freestanding (100)-oriented monoclinic HfO2 (P21/c) thin film with a thickness of 6 cation layers, in-plane lattice relaxed, with areas as cut, bare by one-shot HSE06 on r²SCAN+rVV10 orbitals and geometries (remark: this method missed its lab check; the k-mesh can miss a band edge) → ionisation energy from the bulk band edge (mean of both faces) 8.68 eV
a free-standing (001) film of 6 cation layers cut from monoclinic (P21/c) ZrO2, with 2 × (O replaced by 2 F) on each face per 27 Å² cell by HSE06 on r²SCAN+rVV10 geometries (remark: this method missed its lab check; the k-mesh can miss a band edge) → ionisation energy from the bulk band edge (mean of both faces) 10.17 eV